DFT results

1. Sn diffusion along the Σ7 (21-30)[0001] symmetric tilt grain boundary in hcp Ru: DFT-r2SCAN (remark: this method missed its lab check) migration energy of the substitutional tin–ruthenium vacancy complex along [0001] 2.46 eV, migration energy of the substitutional tin–ruthenium vacancy complex along [4-510] 3.38 eV, migration activation energy E_m of interstitial(cy) Sn parallel to [0001] 1.97 eV, migration activation energy E_m of interstitial(cy) Sn parallel to [4-510] 3.28 eV